First-principles data

At the MACE-MPA-0 (machine-learned potential) level, Ti2VAlC2 (P3m1) shows a bulk modulus of 177 GPa.
According to DFT (PBEsol), SrYAgSe3 (No. 63) has a bulk modulus of 50 GPa.
At the DFT (PBEsol) level, ScNiCoIn (No. 216) shows a bulk modulus of 134 GPa.
At the DFT (PBEsol) level, BaGaNbO5 (No. 15) shows a bulk modulus of 117 GPa.
According to DFT (PBEsol), NaRhBr6 (R-3) has a bulk modulus of 21 GPa.
At the PET-OMat-S+D3(BJ) (machine-learned potential) level, BaZnAsI (No. 166) shows a bulk modulus of 24 GPa.
At the PET-OMat-S (machine-learned potential) level, MgHfFe4 (No. 216) shows a bulk modulus of 108 GPa.
At the HSE06+D3(BJ) level, Sn2S2SeTe (No. 156) shows a bulk modulus of 40 GPa.
At the BEEF-vdW level, AuAsS2 (No. 6) shows a bulk modulus of 14 GPa.
At the DFT (PBEsol) level, MoPt3Al2 (No. 123) shows a bulk modulus of 237 GPa.
According to hybrid DFT (HSE06), Ca2NiSbO6 (No. 225) has a bulk modulus of 178 GPa.
According to MACE-MPA-0 (machine-learned potential), W2IrAg (Pmmm) has a bulk modulus of 293 GPa.
At the DFT (r2SCAN) level, KLaSrF6 (P3) (remark: doubtful) shows a bulk modulus of 70 GPa.
At the DFT (PBEsol) level, ordered Ge0.25Sn0.75O2 (No. 12) shows a bulk modulus of 196 GPa.
According to PET-MAD-S 1.6 (machine-learned potential), ordered Sn0.5Ge2.5Pb2 (No. 160) has a bulk modulus of 46 GPa.
At the hybrid DFT (HSE06) level, Pt2IrZn (No. 65) shows a bulk modulus of 262 GPa.